Computed values

crystal, system, method, remark, result
gaseous Mo(allyl), name: (allyl)molybdenum, ωB97M-V//ωB97X-D3(BJ), -, ground-state spin multiplicity (2S + 1) 4
gaseous BiPh2⁻, anion of: diphenylbismuth, ωB97M-V//ωB97X-D3(BJ), -, ground-state spin multiplicity (2S + 1) 1
gaseous Rh(CO)(NH3)⁻, anion of: ammine(carbonyl)rhodium, ωB97M-V//ωB97X-D3(BJ), -, ground-state spin multiplicity (2S + 1) 1
gaseous TaHCl2⁺, cation of: dichlorohydridotantalum, ωB97M-V//ωB97X-D3(BJ), -, ground-state spin multiplicity (2S + 1) 2
gaseous Ta(NH2)2, name: diamidotantalum, ωB97M-V//ωB97X-D3(BJ), -, ground-state spin multiplicity (2S + 1) 2
gaseous BrNO, name: nitrosyl bromide, ωB97M-V//ωB97X-D3(BJ), -, ground-state spin multiplicity (2S + 1) 1
gaseous TaI4⁺, cation of: tantalum tetraiodide, ωB97M-V//ωB97X-D3(BJ), -, ground-state spin multiplicity (2S + 1) 1
gaseous RhF6, name: rhodium hexafluoride, ωB97M-V//ωB97X-D3(BJ), -, ground-state spin multiplicity (2S + 1) 4
gaseous In(SiH3)2⁺, cation of: bis(silyl)indium, ωB97M-V//ωB97X-D3(BJ), -, ground-state spin multiplicity (2S + 1) 1
gaseous BMe(NH3), name: ammine(methyl)boron, ωB97M-V//ωB97X-D3(BJ), -, ground-state spin multiplicity (2S + 1) 1
gaseous AuMe3(NH3), -, ωB97M-V//PBE0-D3(BJ), -, ground-state multiplicity 1
gaseous FeCp(CO)2⁺, cation of: dicarbonyl(cyclopentadienyl)iron, ωB97M-V//ωB97X-D3(BJ), -, ground-state spin multiplicity (2S + 1) 3
gaseous Ru(NMe2)3⁻, anion of: tris(dimethylamido)ruthenium, ωB97M-V//ωB97X-D3(BJ), -, ground-state spin multiplicity (2S + 1) 1
gaseous OsH3⁺, cation of: osmium trihydride, ωB97M-V//ωB97X-D3(BJ), -, ground-state spin multiplicity (2S + 1) 3
gaseous IrMe⁺, cation of: methyliridium, ωB97M-V//ωB97X-D3(BJ), -, ground-state spin multiplicity (2S + 1) 4
gaseous NiMe⁻, anion of: methylnickel, ωB97M-V//ωB97X-D3(BJ), a ground state's spin is unsure, ground-state spin multiplicity (2S + 1) 3
gaseous MoSCl⁻, anion of: chlorosulfidomolybdenum, ωB97M-V//ωB97X-D3(BJ), -, ground-state spin multiplicity (2S + 1) 5
gaseous AlCl(NH3), name: amminechloroaluminium, ωB97M-V//ωB97X-D3(BJ), -, ground-state spin multiplicity (2S + 1) 1
gaseous AsO2⁻, anion of: arsenic dioxide, ωB97M-V//ωB97X-D3(BJ), -, ground-state spin multiplicity (2S + 1) 1
gaseous CoCl3⁻, anion of: cobalt trichloride, ωB97M-V//ωB97X-D3(BJ), -, ground-state spin multiplicity (2S + 1) 4
gaseous MoCl4⁺, cation of: molybdenum tetrachloride, ωB97M-V//ωB97X-D3(BJ), -, ground-state spin multiplicity (2S + 1) 2
gaseous CoHCl(CO)2(NO), -, ωB97M-V//ωB97X-D3(BJ), spin-contaminated, spin multiplicity of the ground state 1
gaseous WOF, name: fluorooxotungsten, ωB97M-V//ωB97X-D3(BJ), -, ground-state spin multiplicity (2S + 1) 4
gaseous RuH4⁺, "rearranged, cation of: ruthenium tetrahydride", ωB97M-V//ωB97X-D3(BJ), -, ground-state spin multiplicity (2S + 1) 2
gaseous NiPr, name: isopropylnitrene, ωB97M-V//ωB97X-D3(BJ), -, ground-state spin multiplicity (2S + 1) 3
gaseous MnO(OH)2, name: dihydroxooxomanganese, ωB97M-V//ωB97X-D3(BJ), -, ground-state spin multiplicity (2S + 1) 4
gaseous ZrF2(NH2)⁻, anion of: amidodifluorozirconium, ωB97M-V//ωB97X-D3(BJ), -, ground-state spin multiplicity (2S + 1) 1
gaseous Hf(NCO), name: (isocyanato)hafnium, ωB97M-V//ωB97X-D3(BJ), -, ground-state spin multiplicity (2S + 1) 2
gaseous Mo(CO)(N2)⁺, cation of: carbonyl(dinitrogen)molybdenum, ωB97M-V//ωB97X-D3(BJ), -, ground-state spin multiplicity (2S + 1) 6
gaseous BrF4⁺, cation of: bromine tetrafluoride, ωB97M-V//ωB97X-D3(BJ), -, ground-state spin multiplicity (2S + 1) 1
gaseous AuMe2⁺, cation of: dimethylgold, ωB97M-V//ωB97X-D3(BJ), -, ground-state spin multiplicity (2S + 1) 1
gaseous ZnBr⁺, cation of: zinc monobromide, ωB97M-V//ωB97X-D3(BJ), -, ground-state spin multiplicity (2S + 1) 1